First-principles data

* K2NiF4-type dicalcium silicate: r2SCAN+D4 (remark: without LO-TO splitting) highest Γ-point phonon frequency 752 cm-1
* Zn5S3Te2 (#5), -1.5% uniaxial deformation along [010]: GGA-PBEsol (remark: without LO-TO splitting) highest Γ-point phonon frequency 314 cm-1
* BaSn3Te4 (#65): PET-MAD-S 1.6 (machine-learned potential) (remark: without LO-TO splitting) highest Γ-point phonon frequency 122 cm-1
* SrMgAl3 (#119): GGA-PBEsol (remark: without LO-TO splitting) highest Γ-point phonon frequency 355 cm-1
* AlB2As3 (#119), pressurized to 2.5 GPa: r²SCAN (remark: without LO-TO splitting) highest Γ-point phonon frequency 672 cm-1
* Mg3CaO4 (#47): GGA-PBEsol (remark: without LO-TO splitting) highest Γ-point phonon frequency 585 cm-1
* CdBe3S3Se (#25), -3% uniaxial deformation along [100]: GGA-PBEsol (remark: without LO-TO splitting) highest Γ-point phonon frequency 626 cm-1
* RbScCdF6 (P312): r²SCAN (remark: without LO-TO splitting) highest Γ-point phonon frequency 481 cm-1
* AgCuSc2Se4 (#82), pressurized to 4 GPa: r²SCAN (remark: without LO-TO splitting) highest Γ-point phonon frequency 313 cm-1
* manganese aluminum germanide (#107): HISS (remark: without LO-TO splitting) highest Γ-point phonon frequency 445 cm-1
* Y2RuAgC (#123): HSE (remark: without LO-TO splitting) highest Γ-point phonon frequency 713 cm-1
* NbRh2Pt (#123): GGA-PBEsol (remark: without LO-TO splitting) highest Γ-point phonon frequency 213 cm-1
* Zr2Pt2Se7Te (#156), +0.5% uniaxial deformation along [1-100]: r2SCAN+D3(BJ) (remark: without LO-TO splitting) highest Γ-point phonon frequency 262 cm-1
* GaSb2O4Br (#123): MACE-MPA-0 (machine-learned potential) (remark: without LO-TO splitting) highest Γ-point phonon frequency 582 cm-1
* Pb5Se4Te (#166), pressurized to 4 GPa: GFN1-xTB (tight binding) (remark: without LO-TO splitting) highest Γ-point phonon frequency 197 cm-1
* delafossite YCuO2 (#166), shear strain of +1.5% between the [11-20] and [1-100] directions: r²SCAN (remark: without LO-TO splitting) highest Γ-point phonon frequency 678 cm-1